Computed values

r2SCAN gives Sr2MgMoO6 (space group P21/c) (300 K) a median phonon mean free path for heat conduction of 3.4 nm, a median speed of heat-carrying phonons of 2.6 km/s and a median phonon lifetime (heat-carrying modes) of 2.0 ps.